Formula & Space group & Method & Calculated largest energy gap near the Fermi level [eV] & Calculated E_gap (HOMO-LUMO) [eV] & measured \\
\hline
HfLuO₅Sc & Cmc2₁ & HSE06 hybrid DFT & 6.395 & 6.395 & - \\
O₁₂Sc₆Te & R3̄ & HSE06 hybrid DFT & 5.571 & 5.571 & - \\
tetragonal BaO₃Ti & - & SCAN+rVV10 & 2.289 & 2.289 & band gap = 3.3 eV (n-type) \\
Al₄GeO₁₀Ti & Amm2 & TPSSh & 4.424 & 4.424 & - \\